DFT results

- rhombohedral Pd<sub>3</sub>Mo(11-20) surface (R-3m, No. 166), d<sub>slab</sub> = 4.1 Å: DFT-HSE06 (remark: doubtful: it includes the strain energy of another functional's geometry) surface energy γ 1.78 J/m2
- hexagonal NbS (P-6m2, No. 187), Se<sub>S</sub> defect, dopant: Se, 5.56%: DFT-PBEsol electronic density of states near the Fermi level (within about 0.4 eV) 0.582 states/eV per atom
- GaCuLaCa, (110) film, thickness of about 10 Å, with substitution of the outermost Ca by Mg: HISS work function Φ 3.28 eV
- monoclinic Ga<sub>3</sub>In<sub>2</sub>BAs<sub>6</sub> (Pm, No. 6): DFT-PBEsol formation energy -0.10 eV per atom
- monoclinic W<sub>3</sub>TaS<sub>7</sub>Se (Cm, No. 8): DFT-r2SCAN electronic density of states near the Fermi level (within about 0.4 eV) 0.247 states/eV per atom
- InGaSe3 (P21/m), sheet, 1 layer: HSE06+D3(BJ) (remark: doubtful: it includes the strain energy of another functional's geometry) formation energy -0.40 eV per atom
- hexagonal GaInSc<sub>4</sub>N<sub>2</sub> (P-6m2, No. 187), Se<sub>N</sub> defect, sublattice concentration 1/8: MACE-MPA-0 (machine-learned potential) substitutional energy 2.27 eV
- B1 PbTe, Ir<sub>Pb</sub> defect, sublattice concentration 1/16: DFT-r2SCAN lattice parameter a 6.486 angstrom, average distance from the impurity site to the 6 nearest atoms 2.770 angstrom, relative change in volume per atom -2.333 %